We ran hybrid DFT (HSE06) on Au adatom on a freestanding 2H-MoTe<sub>2</sub> monolayer (remark: such sites, shapes and spins missed their lab check) and found that its height of the Au atom above the sheet's outer atomic plane (charge 0) is 2.10 Å, its Bader charge of the Au atom (charge 0) is -0.20 e, its net spin moment (charge -1) is 0.0 μB, its distance from the Au atom to its nearest neighbour, Te (charge -1) is 2.98 Å, its height of the Au atom above the sheet's outer atomic plane (charge -1) is 2.20 Å and its Bader charge of the Au atom (charge -1) is -0.46 e.
When the Fe interstitial (Fe<sub>i</sub>) in 4H-silicon carbide (4H phase, in the +2 charge state) is calculated with DFT (r2SCAN), the on-site force constant of Fe (softest direction) is 22.5 eV/Å², the on-site force constant of Fe (intermediate direction) is 28.2 eV/Å² and the on-site force constant of Fe (stiffest direction) is 28.2 eV/Å².
We ran harmonic transition-state theory on optB88-vdW//rev-vdW-DF2 on SiCl<sub>2</sub>I<sub>2</sub>(ads) → SiClI<sub>2</sub>(ads) + Cl(ads) on Si-terminated RhSi(011) (MnP type, axes b < a < c) (remark: the same calculation in rev-vdW-DF2 missed its lab check on barriers; a reactant or product has no intact minimum; further bonds break past the saddle) and found that its log10 of the forward rate constant in s⁻¹ (200 °C) is 10.2, its log10 of the forward rate constant in s⁻¹ (300 °C) is 10.7, its log10 of the forward rate constant in s⁻¹ (400 °C) is 11.0 and its log10 of the reaction probability per collision from the gas (300 °C) is 0.0.
We ran LAK on CaAl<sub>2</sub>Si<sub>2</sub> (space group P-3m1) (structure optimized with r2SCAN) (remark: its Fermi surface is small, so slight doping could change this greatly) and found that its mean Fermi velocity is 3.06 ×10⁵ m/s.
We ran ωB97M-V//ωB97X-D3(BJ) on the gas-phase dissociation SiMe(OEt)⁺ → Si(OEt)⁺ + CH3 (remark: not checked against measurements) and found that its dissociation energy at 0 K is 1.30 eV.
We ran ωB97X-D3(BJ) on the gas-phase reaction SiCl(CH3)3 + Si(OSiH3)3 → Si(CH3)3 + SiCl(OSiH3)3 (second reactant: a molecular model of an E′ centre, which is a threefold Si with an unpaired electron; surface modeled: silica) and found that its Si-Cl distance (new bond in the second product) is 2.06 Å, its Si-Cl Mayer bond order (new bond in the second product) is 1.12 and its Hirshfeld charge on the Si at the reaction site in the second product is 0.57 e.
We ran detailed balance with unit sticking on optB88-vdW//rev-vdW-DF2 on TiBr<sub>4</sub> on the Si-terminated (111) surface of C54-phase TiSi<sub>2</sub> (remark: the same calculation in rev-vdW-DF2 missed its lab check on binding energies; some starts fell apart, so it may be short-lived) and found that its log10 of the desorption rate constant in s⁻¹ (200 °C) is 7.2, its log10 of the desorption rate constant in s⁻¹ (300 °C) is 8.8 and its log10 of the desorption rate constant in s⁻¹ (400 °C) is 9.9.
When the reaction [C4H12NSi]* + Ru(tmm)(CO)3 → [C4H12NSi]Ru(tmm)(CO)2* + CO (Ru(tmm)(CO)3 = tricarbonyl(trimethylenemethane)ruthenium) at a full inhibitor layer of bis(dimethylamino)dimethylsilane (bound by SiMe2(NMe2)2 + H* → SiC4H12N* + C2H7N; 1.7 per nm²), less one molecule per cell, on a-HfO<sub>2</sub> (6.7 OH/nm²) (surface cell area 1.19 nm²) is calculated with optB88-vdW//r2SCAN+rVV10 (remark: not checked against measurements; one patch of a glass that a learned potential made), the reaction energy (from the separated reactants to the adsorbed products) is 0.37 eV and the reaction energy (from the separated reactants to the separated products) is 0.90 eV.
When the gas-phase dissociation InMe(NHMe) → InMe + NHMe is calculated with r2SCAN-D4//ωB97X-D3(BJ) (remark: not checked against measurements), the bond dissociation energy at 0 K is 1.32 eV.
We ran ωB97M-V//ωB97X-D3(BJ) on the gas-phase dissociative ionization e⁻ + Ru(allyl)2(CO)2 → Ru(allyl)(CO)2 + allyl⁺ + 2 e⁻ (remark: not checked against measurements) and found that its thermochemical threshold energy at 0 K is 10.40 eV.
We ran CCSD(T)//ωB97X-D3(BJ) on the gas-phase dissociation InMeCl → InMe + Cl (remark: not checked against measurements) and found that its bond dissociation energy at 0 K is 2.68 eV.
When COOH* → CO<sub>2</sub>* + H* on Al/Ir-terminated IrAl(110) is calculated with harmonic transition-state theory on optB88-vdW//rev-vdW-DF2 (remark: the same calculation in rev-vdW-DF2 missed its lab check on barriers), the log10 of the forward rate constant in s⁻¹ (200 °C) is 5.7, the log10 of the forward rate constant in s⁻¹ (300 °C) is 7.0, the log10 of the forward rate constant in s⁻¹ (400 °C) is 7.9 and the log10 of the backward rate constant in s⁻¹ (300 °C, per site at unit coverages) is 5.8.
We ran HSE06 on r2SCAN geometries on an In atom (neighbours O at 2.08, 2.14, 2.16 and 2.39 Å; nearest metal Zn at 3.24 Å; 2.04 Å from the defect) with the most spin in its sphere at an O vacancy (charge +1; the missing O was bonded to 1 In, 1 Ga and 1 Zn; nearest metals In at 2.0 Å, Ga at 2.1 Å, Zn at 2.2 Å, Ga at 3.3 Å and Ga at 3.7 Å) in amorphous mixed oxide of indium, gallium and zinc in the atomic proportions 1:4:1 (remark: not checked against measurements; a learned potential made the glass; this method's Ga and In couplings were 30 to 70% too small in two measured radicals; the isotropic part lacks core polarization; this form is never the stable one in HSE06) and found that its isotropic ¹¹⁵In hyperfine coupling is 4469 MHz, its principal ¹¹⁵In hyperfine value (smallest in size) is 4384 MHz, its principal ¹¹⁵In hyperfine value (middle in size) is 4388 MHz and its principal ¹¹⁵In hyperfine value (largest in size) is 4636 MHz.
We ran a collision-limit estimate on PBE0-D3(BJ) on the gas-phase reaction Ru(acnac)3 → Ru(acnac)2 + acnac (acnac: 4-methylamino-3-penten-2-onato) (remark: not checked against measurements) and found that its log10 of an upper bound on the high-pressure rate constant in s⁻¹ (200 °C) is -11.9, its log10 of an upper bound on the high-pressure rate constant in s⁻¹ (300 °C) is -6.0 and its log10 of an upper bound on the high-pressure rate constant in s⁻¹ (400 °C) is -1.9.
When the gas-phase dissociative electron attachment e⁻ + SiH3(CH2tBu) → SiH2(CH2tBu) + H⁻ is calculated with CCSD(T)//ωB97X-D3(BJ) (remark: not checked against measurements), the thermochemical threshold energy at 0 K is 3.19 eV.
We ran r2SCAN+rVV10 on Pca2₁ HfO<sub>2</sub> with Y on 6.25% and Nb on 6.25% of the cation sites ((001) epitaxial film, -2% biaxial strain, alloy modeled by one Hf<sub>28</sub>Y<sub>2</sub>Nb<sub>2</sub>O<sub>64</sub> SQS) and found that its mean Born effective charge of Y is 4.03 e, its mean Born effective charge of Hf is 5.23 e, its mean Born effective charge of Nb is 6.18 e and its mean Born effective charge of O is -2.61 e.
We ran PBE0-D3(BJ) on r2SCAN+rVV10 geometries on one H2 molecule in amorphous Si<sub>44</sub>O<sub>66</sub> (SiOₓ, x = 1.5) (lowest-energy solute site in one amorphous cell, centred 3.02 Å from the nearest atom of the solute-free host, minimum solute–host separation r(H–O) = 2.67 Å) (remark: not checked against measurements; the glass is a bond-switching model) and found that its solution energy (from the free gas, negative if bound) is -0.17 eV.
We ran rev-vdW-DF2 on Br2 adsorbed on bare RuAl(110) (coverage 1.00 per nm², reacted: split into 2 × Br (on Ru), 1 Br-Br bond opened) and found that its shortest bond from adsorbate Br to surface Ru is 2.57 Å.
We ran PBE0-D3(BJ)//ωB97X-D3(BJ) on the gas-phase dissociative electron attachment e⁻ + Hf(NMe2)(OH)3 → Hf(OH)3 + NMe2⁻ (remark: not checked against measurements) and found that its thermochemical threshold energy at 0 K is 3.41 eV.
When Y(OH)<sub>4</sub>(H<sub>2</sub>O)<sub>2</sub>⁻ (aq) (distorted octahedral, S = 0) is calculated with B3LYP-D4/C-PCM with no outer waters, the highest harmonic wavenumber is 3848 cm-1.
When an Al–Zn defect pair (Al<sub>Ga</sub>–Zn<sub>Ga</sub>) in IGZO (space group P2/m) (Ga and Zn ordered in rows, charge 0, spin 1/2, about Cs symmetry, nucleus: Al with 5 O at 1.81 to 1.93 Å, part of the defect, 1.84 Å from the atom with the most spin) is calculated with PBEsol on HSE06 geometries, the quadrupole coupling eQVzz/h of ²⁷Al is 3.68 MHz and the net spin on the atom (in its Voronoi cell) is -0.006 electrons.
We ran hybrid DFT (HSE06) on O-deficient site (V_O) with added H close to the a-HfO<sub>2</sub>/a-InGa<sub>3</sub>Zn<sub>2</sub>O<sub>8</sub> interface (distance from interface 1 into the amorphous InGa<sub>3</sub>Zn<sub>2</sub>O<sub>8</sub>: 0.7 Å) (remark: one site in one model; the passivant doesn't stay bonded at the defect) and found that its net spin moment (charge state +1) is 0.00 μB, its length of the H atom's shortest bond, to O (charge state +1) is 0.963 Å and its intrinsic atomic orbital (IAO) charge of the H atom (charge state +1) is 0.39 e.
When AlH2F adsorbed on Al-terminated γ-TiAl(110) is calculated with detailed balance with unit sticking on rev-vdW-DF2 (remark: this method missed its lab check on binding energies; a bond is so stretched that an adsorbate may be little more than its pieces), the log10 of the desorption rate constant in s⁻¹ (200 °C) is -3.5, the log10 of the desorption rate constant in s⁻¹ (300 °C) is 0.0 and the log10 of the desorption rate constant in s⁻¹ (400 °C) is 2.5.
We ran DFT (r2SCAN) on aluminum at the Σ13 (320) symmetric tilt boundary about the [001] axis in fcc copper (solute in place of Cu, solute density per area 4.34 nm⁻²) and found that its shortest Al-Cu distance is 2.67 Å, its Bader charge of the Al solute is 1.35 e and its expansion normal to the boundary, relative to the clean one is 0.08 Å.
When a surface Al atom (bonded to 3 N, and to Ru of the adsorbate; 0.2 Å below the adsorbate-free surface's top heavy atom; one of 2 alike) beside intact adsorbed RuCp2 on bare AlN(10-10) (coverage 1.08 per nm²) is calculated with HSE06 ΔSCF on r2SCAN+rVV10 geometries (remark: its lab check passed, but had no case like this; partly dissociated, with a bond stretched by over 18%; its calibration, in a metal, may not carry over), the core-level Al 2p3/2 binding energy (from the vacuum level of the adsorbate-free surface, calibrated to one measured line) is 78.24 eV.
When the reaction CCHCHCHC* → CHCHCHC* + C* on Ru(0001) precovered with 9.8 O per nm² (1.02 nm² cell) is calculated with rev-vdW-DF2 (remark: not checked against measurements), the reaction energy (each species adsorbed separately) is 1.53 eV.
When a near-interface O vacancy with incorporated H in the Si<sub>4</sub>O<sub>5</sub>N<sub>2</sub>/Si(001) stack (distance from interface 1 into the amorphous Si<sub>4</sub>O<sub>5</sub>N<sub>2</sub>: 0.3 Å) is calculated with DFT (r2SCAN) (remark: one site in one model; not checked against measurements), the passivation reaction energy (negative if exothermic) exchanging atoms with H2 molecules (Fermi level at mid-gap of Si) is 0.31 eV.
When the band of the bend of OH bonded to three Y (the higher in wavenumber of 2 such; 6 modes per cell) on hydroxylated bixbyite Y2O3(111), with 3.1 bridging OH per nm² (1.9 nm² cell) is calculated with rev-vdW-DF2 (remark: not checked against measurements), the infrared intensity (per cell, field normal to the surface) is 8.2 km/mol.
When iPr-dad adsorbed on Si-terminated NiSi2(111) (iPr-dad: 1,4-diisopropyl-1,4-diazabutadiene) is calculated with RPBE//rev-vdW-DF2 (remark: the same calculation in rev-vdW-DF2 missed its lab check on binding energies), the harmonic free energy of adsorption at 10 Pa (200 °C) is 0.64 eV, the harmonic free energy of adsorption at 10 Pa (300 °C) is 0.95 eV and the harmonic free energy of adsorption at 10 Pa (400 °C) is 1.25 eV.
We ran PBE0-D3(BJ)//ωB97X-D3(BJ) on the gas-phase dissociative electron attachment e⁻ + TMDSO → CH3SiH(O)CH3 + SiHMe2⁻ (parent molecule: 1,1,3,3-tetramethyldisiloxane) (remark: not checked against measurements) and found that its thermochemical threshold energy at 0 K is 4.67 eV.
We ran ωB97M-V/SMD//B3LYP-D4 with no outer waters on aqueous [Cd(HO2)2(H2O)4] (octahedral, singlet, ligand bound by 2 O, protonated at O ×2; ligand, in any protonation state: peroxide) and found that its HOMO energy is -9.086 eV, its LUMO energy (may be a diffuse state) is 0.599 eV, its continuum solvation energy is -158.3 kJ/mol and its dipole moment is 5.78 D.
We ran DFT (r2SCAN) on S on the O site (S<sub>O</sub>) in bixbyite indium(III) oxide (space group Ia-3) and found that its distance from the S atom to its nearest neighbour, O (charge +6) is 1.51 Å, its displacement of the S atom from the lattice site (charge +6) is 1.89 Å, its distance from the S atom to its nearest neighbour, O (charge +4) is 1.60 Å, its displacement of the S atom from the lattice site (charge +4) is 1.88 Å, its distance from the S atom to its nearest neighbour, O (charge +2) is 1.70 Å and its displacement of the S atom from the lattice site (charge +2) is 0.94 Å.